Simulation summary

bare tungsten(110), reaction [C4H9S]* + MoO2(acac)2 → acac* + [C4H9S]MoO2(acac) (MoO2(acac)2 = bis(acetylacetonato)dioxomolybdenum) at a full inhibitor layer of butanethiol (bound by BuSH → C4H9S* + ½ H2; 6.1 per nm²), less one molecule per cell,, 1.48 nm² periodic slab, gas held at 10 Pa; transition-state theory on r2SCAN+rVV10 (remark: not checked against measurements; from a constrained structure, not a true saddle; its electronic state is in doubt; the reference layer relaxed to a lower form; with estimated vibrations); log10 of the pre-exponential factor for the reaction from the adsorbed state in s⁻¹ at 250 °C: 8.8; lg(k/s⁻¹) for the reaction starting from the adsorbed state, 250 °C: -21.6
OH-terminated amorphous HfO2 (6.7 OH nm⁻²), reaction HfCl4 → HfCl3* + Cl* at a full inhibitor layer of FC6H4NH2 (bound by FC6H4NH2 + OH* → C6H5NF* + H2O; 3.3 per nm²), less one molecule per cell,, 1.19 nm² periodic slab, gas held at 10 Pa; transition-state theory on ωB97M-V//r2SCAN+rVV10 (remark: not checked against measurements; one patch of a glass that a learned potential made; the product can fall back, so it assumes a further step that takes 1 s; with estimated vibrations); base-10 logarithm of the per-site net rate in s⁻¹ at 150 °C, assuming no competing reactions: -10.8; base-10 logarithm of the per-site net rate in s⁻¹ at 250 °C, assuming no competing reactions: -8.6; base-10 logarithm of the per-site net rate in s⁻¹ at 350 °C, assuming no competing reactions: -7.1
clean TiN (100) facet, reaction Hf(OtBu)4 → Hf(OtBu)3* + OtBu* (Hf(OtBu)4 = tetrakis(tert-butoxo)hafnium), 1.78 nm² periodic slab, gas held at 10 Pa; transition-state theory on rev-vdW-DF2//r2SCAN+rVV10 (remark: this method missed its lab check on sticking probabilities; crowded by its periodic images); Arrhenius activation energy of the reaction from the adsorbed state at 250 °C: 1.72 eV; lg(k/s⁻¹) for the reaction starting from the adsorbed state, 250 °C: -2.1; log10 of the rate constant of the reverse reaction in s⁻¹ at 250 °C: 4.5; log10 of the forward rate per site in s⁻¹ at 250 °C, ignoring the reverse reaction: -2.1
bare Cu(100), MoCl5 adsorbed on a full inhibitor layer of aniline (bound by aniline → C6H6N* + ½ H2; 3.9 per nm²), 1.01 nm² cell, gas at 10 Pa; transition-state theory on rev-vdW-DF2//r2SCAN+rVV10 (remark: not checked against measurements; it binds more strongly between the inhibitors; rates may be too high at low temperature; the adsorbed precursor is ionized, so this holds only at about one per cell; with estimated vibrations); log10 of the fractional coverage of physisorbed or chemisorbed intact molecules in equilibrium with the gas at 400 °C, not counting reactions: -6.3
bare ruthenium(0001), tetrakis(dimethylamido)hafnium adsorbed on a full inhibitor layer of 1,2-ethanedithiol (bound by ethanedithiol → C2H5S2* + ½ H2; 3.2 per nm²), less one molecule per cell,, 1.57 nm² periodic slab, gas held at 10 Pa; transition-state theory on rev-vdW-DF2//r2SCAN+rVV10 (remark: not checked against measurements; with estimated vibrations); log10 of the fractional coverage of physisorbed or chemisorbed intact molecules in equilibrium with the gas at 250 °C, not counting reactions: -6.9
amorphous SiO2 with 4.1 OH per nm², bis(1-dimethylamino-2-propoxo)nickel adsorbed, 1.45 nm² cell; transition-state theory on ωB97M-V//r2SCAN+rVV10 (remark: not checked against measurements; one patch of a glass that a learned potential made; the slab has a lower form); activation energy for molecular desorption from the Arrhenius equation at 250 °C: 1.90 eV; lg(k_des/s⁻¹), molecular desorption, T = 150 °C: -3.6; lg(k_des/s⁻¹), molecular desorption, T = 250 °C: 0.8; lg(k_des/s⁻¹), molecular desorption, T = 350 °C: 3.7; lg(k_des/s⁻¹), molecular desorption, T = 450 °C: 5.8